{"formula": "isolated slab with 2 metal-atom layers built from bulk antipolar Pbca HfO₂ in the (010) orientation", "case": "orientation given in the axes of a 10.0 × 5.2 × 5.0 Å cell, both faces clean", "xc": "r2SCAN+rVV10", "remark": "this method missed its lab check; the film left that phase as it relaxed, and what it became depends on the search", "(d_1,2 − d_bulk)/d_bulk for cation planes numbered from the surface (mean over both sides of the slab) [%]": -11.7}
{"formula": "m-Hf₀.₅Zr₀.₅O₂ (1̄01) slab in vacuum (P21/c, 8 cation layers)", "case": "Hf and Zr occupying alternate planes, -1.5% equibiaxial strain, adsorbate-free", "xc": "r2SCAN+rVV10", "remark": "this method missed its lab check", "(d_1,2 − d_bulk)/d_bulk for cation planes numbered from the surface (mean over both sides of the slab) [%]": -5.9, "(d_2,3 − d_bulk)/d_bulk for cation planes numbered from the surface (mean over both sides of the slab) [%]": 1.3, "(d_3,4 − d_bulk)/d_bulk for cation planes numbered from the surface (mean over both sides of the slab) [%]": 1.4, "(d_4,5 − d_bulk)/d_bulk for cation planes numbered from the surface (mean over both sides of the slab) [%]": -0.4}